First-principles data

[r2SCAN+rVV10] Ca2YI6 (calcium yttrium iodide) in P2/m, #10 (remark: the crystal is unstable): energy change ΔE on giving off solid I = 2.09 eV atom⁻¹